Computed values

r²SCAN predicts that InSb (F-43m) at a substitutional Bi doping level of 9.0×10²⁰ cm⁻³ (Sb-site dopant fraction x = 6.25%) (non-SOC calculation, ordered array of charge-neutral dopants, undoped r2SCAN+rVV10 cell parameters) (remark: not checked against measurements) has a calculated host bandgap before doping of 0.106 eV and a calculated HOMO–LUMO gap of the doped supercell over the sampled k-points of 0.027 eV.
RPBE//rev-vdW-DF2 gives TiBr* → Ti* + Br* on Al₃Ti(110), Al termination, Al(CH₃) precoverage 5.7 nm⁻² (A = 1.4 nm²) (remark: the layer rearranges into a lower form than its reference; an adsorbed state may be short-lived; the layer has a lower arrangement that the search missed; the barrier may be too high, as the path starts above the reactants' lowest state; the saddle has no imaginary mode on a rigid slab; counts from the reactant's rearranged layer; the top may be too high, as its layer is in a higher form than the reactant's; the search may have missed a lower arrangement of the layer) a reverse barrier referenced to the products adsorbed separately of 1.19 eV.
ωB97X-D3(BJ) gives the TS of the ligand exchange RuHCl₃(g) + BH₃(g) → RuH₂Cl₂(g) + BH₂Cl(g) (step 2 of the 2-step triplet mechanism) a Ru–Cl distance (bond broken in the reaction) of 2.44 Å, a ruthenium-chlorine bond order from Mayer analysis for the bond that the reaction breaks of 0.51, a B–H distance (bond broken in the reaction) of 1.31 Å, a boron-hydrogen bond order from Mayer analysis for the bond that the reaction breaks of 0.63, a r(Ru–H) for the bond made in the reaction of 1.80 Å and a Ru-H MBO (bond formed on reaction) of 0.31.
PBEsol ΔSCF on HSE06 geometries gives an O atom (bonded to 4 La at 2.37 to 2.52 Å; 2.7 Å from the defect's centre; 3.1 Å into the amorphous La2O3 from the interface) at an O vacancy (charge +1; spin moment 1 μB; 3.5 Å into the amorphous La2O3 from the interface) in a stack of a-La₂O₃-coated a-HfO₂ (remark: atoms' shifts narrowly missed their lab check; one small model of the interface; the mean of any spin-split line) an O 1s XPS peak shift toward higher binding energy from the average position inside the amorphous La₂O₃ before the defect is introduced of 0.24 eV.
HISS gives interstitial hydrogen in amorphous indium tin oxide (In:Sn = 5:1) (E_F = E_CBM, μ = ½E(H₂)) (remark: a learned potential made the glass; not checked against measurements) a standard deviation of the site-dependent formation energy for the charge state q = +1 of 0.25 eV and a formation energy standard deviation across sites (charge -1, -1 state restricted to the hydride) of 0.44 eV.
RPBE on PBEsol geometries gives Mo_Pt at the 60° 1/2⟨110⟩ dislocation in cubic platinum (Pt) (No. 225) (b = 1/2⟨110⟩, ξ ∥ ⟨110⟩, (111) glide plane, defect repeated periodically every 8.3 Å along the line) (remark: the same calculation in r2SCAN missed its lab check in other metals; only the best place tried, as it's hardly bound or is repelled) a segregation energy to the dislocation, sign chosen so that positive means attraction of -0.04 eV.
r2SCAN+rVV10 predicts that a gain peak (mostly the O-H stretch of OH bonded to Hf) in the infrared difference spectrum (after less before, reacting groups only, field normal to the surface, 20 cm-1 line width) of the step Hf-O-H* + TiCl4 → Hf-O-TiCl3* + HCl (earlier: HfCl4 binds at O-H and loses Cl as HCl, then H2O replaces the grafted group's Cl with OH, releasing HCl (three times)) on hydroxylated α-cristobalite SiO₂(101) (single silanols, 4.9 OH/nm²) (simulation cell of 1.6 nm²) (remark: not checked against measurements; the product may have lower forms) has an integrated absorption intensity A gained per cell, as for one IR line of equal height of 31 km/mol.
PBEsol ΔSCF on r2SCAN+rVV10 geometries predicts that a C atom (bonded to H, N and C; one of 2 alike) of intact adsorbed pyridine on hydroxylated monoclinic HfO₂(001) surface (7.6 bridging OH/nm²) (adsorbed at a surface density of 0.95 × 10¹⁴ per cm²) (remark: its lab check passed, but had no case like this) has a BE(C 1s) relative to E_vac of the surface prior to adsorption (single-line experimental calibration) of 291.06 eV.
r2SCAN molecular dynamics gives the recoil ejection of TiF from the surface of fluorinated anatase TiO2(101), with 5.2 terminal F and 5.2 bridging F per nm² (kick along the outward normal to the group TiF as a whole with ligands that it shared with its neighbours, which has 5 Ti-O and 1 F-Ti bonds to the surface and whose Ti lies 2.80 Å below the highest atom, 1.16 nm² cell at 0 K) (remark: not checked against measurements; it passes close to another atom; the threshold for a recoil of one of its atoms alone could be quite different) an ejection threshold energy, Ti leaving as TiF₃ of 24.2 eV.
RPBE + transition-state theory with a kT/h prefactor predicts that a regular Si-O bond near the interface of SiO2 on Si0.5Ge0.5(001) strained to Si (0.8 Å into the amorphous SiO2 from interface 1, total charge 0, reaction: Si-O + HF → Si-F + H-O) (remark: one path at one site in one model; an end point may not be fully relaxed; not checked against measurements) has a log10 k_f (k_f in s⁻¹, ZPE-corrected) at 125 °C of -6.9, a log10 k_f (k_f in s⁻¹, ZPE-corrected) at 400 °C of 1.4, a log10 k_r (s⁻¹, ZPE-corrected, T = 125 °C) of 9.9 and a log10 k_r (s⁻¹, ZPE-corrected, T = 400 °C) of 11.4.
HSE06 on r2SCAN geometries gives the recoil ejection of MgF4 from the surface of clean MgO(100) after replacing O with 2 F at 5.7 nm⁻² (outward-normal kick to the whole MgF₄ group incl. shared ligands, 1 Mg-O and 8 F-Mg bonds to the surface, Mg 0.16 Å below the highest atom, 1.41 nm² cell, 0 K) (remark: not checked against measurements) an unrelaxed binding energy of MgF₄ (cost of removal as a neutral unit, all atoms fixed) of 17.55 eV.
GGA-PBEsol gives cubic nickel (Ni) (No. 225) (pure shear stress on the (001) plane in the [110] direction) (remark: past the first instability in PBEsol) a total magnetic moment per 1-atom cell at 17.5% shear strain of 0.61 Bohr magnetons, a total magnetic moment per 1-atom cell at 21% shear strain of 0.61 Bohr magnetons, a total magnetic moment per 1-atom cell at 24.5% shear strain of 0.60 Bohr magnetons and a total magnetic moment per 1-atom cell at 28% shear strain of 0.58 Bohr magnetons.
transition-state theory with Eckart tunneling on ωB97M-V//ωB97X-D3(BJ) gives the vapor-phase abstraction reaction of Al(C₂H₅)₃ with bromine atoms producing Al(C₂H₄)(C₂H₅)₂ and HBr (remark: overstated, as the saddle lies below the reactants; the pair may be trapped as a complex) a log10 of the per-collision reaction probability at 100 °C in the high-pressure limit of -3.7, a log10 of the per-collision reaction probability at 200 °C in the high-pressure limit of -3.6, a log10 of the per-collision reaction probability at 300 °C in the high-pressure limit of -3.5 and a log10 of the per-collision reaction probability at 400 °C in the high-pressure limit of -3.4.
r²SCAN gives Sn-doped BAs (F-43m, 6.25% of B sites substituted, 2.3×10²¹ cm⁻³) (neutral dopants in a periodic supercell, undoped r2SCAN lattice parameters, without SOC) (remark: the same calculation in HSE06 missed its lab check) an optical effective mass of electrons m*_opt of 0.413 m_e and a bare plasma frequency ω_p of 2.76 eV.
LC-ωPBE-D3(BJ)/SMD//B3LYP-D4 predicts that the aqueous Hf(OH)₃-OHf(OH)₃ + H₃PO₄ reaction (Hf–O cleavage, HfO₂ cluster model) (1 M etchant, no further explicit water, pathway beginning with the metal binding the incoming group) (remark: this method missed its lab check; in ωB97M-V/SMD it lies below a neighboring minimum, so is no barrier from that side; includes the metal's uptake of water; the metal may hold too few waters; forms with a further bridge, which can be much lower, were left out) has a free energy of the Hf–O bond-forming transition state TS1 relative to the isolated reactants at 25 °C of -26.9 kJ mol⁻¹, a Gibbs free energy of the second transition state (H transfer) relative to the separated reactants at 25 °C of -39.4 kJ mol⁻¹ and a ΔG(separated reactants → H-transfer TS3) at 25 °C of -65.9 kJ mol⁻¹.
LAK on r2SCAN geometries predicts that an O atom (bonded to 2 Ga and 2 Zn; 3.18 Å from the defect) at an O vacancy (charge +2; the missing O was bonded to 1 Ga and 2 Zn; nearest metals Zn at 1.8 Å, Zn at 1.8 Å, Ga at 2.9 Å, Zn at 3.1 Å and Zn at 3.5 Å) in amorphous Ga-Zn oxide (Ga:Zn = 1:5) (remark: such values missed their lab check; a learned potential made the glass) has an oxygen-17 quadrupolar coupling C_Q of 1.02 MHz.
rev-vdW-DF2 predicts that the band of the bend of OH bonded to Ga (the higher in wavenumber of 2 such; one mode per cell) at the reacting site before the step O-H* + MoO2Cl2 → O-MoO2Cl* + HCl on amorphous InGaZnO₄ with 6.9 OH/nm² (simulation cell of 1.2 nm²) (remark: such values missed their lab check in r2SCAN+rVV10; one small patch, and a learned potential made the glass) has a vibrational frequency in the harmonic approximation of 872 cm-1.
r2SCAN+rVV10//rev-vdW-DF2 gives CoH(PF3)2 adsorbed on Co/Si-terminated CoSi2(110) (remark: the same calculation in rev-vdW-DF2 missed its lab check) a reaction energy to form it from solid cobalt and gaseous HF, PH₃ and H₂ of -5.97 eV.
HSE06 predicts that interstitial H in a stack of amorphous HfO2 and amorphous SiO2 between TiN(001) electrodes with 1.7 more O per nm² (4.0 Å from the electrode's outer plane at interface 1 (with the amorphous HfO2), in the amorphous HfO2, 8.6×10¹³ per cm²) (remark: one site in one model) has an electron transfer to the electrode from the defect (QTAIM/Bader), number of electrons of -0.44, a shortest bond length of the H atom, to Hf of 1.870 Å and a Bader charge of the H atom of -0.52 e.
LAK on r2SCAN geometries gives a Zn atom (bonded to 4 O; to 5 O without the defect; 3.01 Å from the defect) at an O vacancy holding two H (charge 0; as two H on metals; the missing O was bonded to 2 Ga and 1 Zn; nearest metals Ga at 1.8 Å, Zn at 2.0 Å, Zn at 3.0 Å, Zn at 3.1 Å and Ga at 3.2 Å) in amorphous GaZnO_x (Ga/Zn = 1/1) (remark: such values missed their lab check; a learned potential made the glass; includes a lasting rearrangement of the glass) a ⁶⁷Zn quadrupole coupling C_Q (eQV_zz/h) of 36.6 MHz.
r²SCAN predicts that the point defect Cu_Y in C-type yttrium oxide (6-fold O-coordinated Y site, mean distance 2.28 Å, total magnetic moment 1 μB for q = +1 and 2 μB for q = 0, metastable configuration for q = +1) (remark: may be a broken-symmetry spin state) has a total mass-weighted distortion ΔQ (+1/0) of 1.93 amu^½ Å and a maximum displacement of any atom between the q = +1 and q = 0 geometries of 0.16 Å.
r²SCAN predicts that an O atom (bonded to 2 In and 1 Ga; 3.36 Å from the defect) at an O vacancy holding two H (charge +2; as one H on metal and a hydroxyl; the missing O was bonded to 3 Ga; nearest metals Ga at 1.9 Å, Ga at 2.0 Å, Ga at 2.4 Å, In at 3.3 Å and Ga at 3.3 Å) in amorphous InGaO_x (In/Ga = 1/1) (remark: such values missed their lab check; a learned potential made the glass) has an oxygen-17 quadrupolar coupling C_Q of 5.59 MHz and a quadrupolar asymmetry parameter η_Q of 0.72.
HISS predicts that an In vacancy near the interface of Al₂O₃ on In-terminated InP(001) (6.5 Å deep in InP, measured from interface 1 (upper cation-terminated (001) face of InP against Al₂O₃), 4 P neighbours) (remark: one site in one model; a metastable level in HSE06; the same calculation in HSE06 missed its lab check) has an energy of the -2/-3 transition level relative to the valence-band edge of InP of 1.33 eV.
r²SCAN gives W replacing Si at the coincidence-lattice interface between Si-terminated CoSi₂(111) and Ta-terminated TaN(0001) in the WC structure (solute on the most open Si site, one per 0.86 nm², 7:12 cell match, 10.9° rotation, TaN strain -2.2% and -2.2%) (remark: not checked against measurements; an idealized interface, with no sites tried inside the TaN; may depend strongly on the coverage) a segregation energy E_seg (zero: solute substituting in bulk CoSi₂, negative: bound) of 1.28 eV.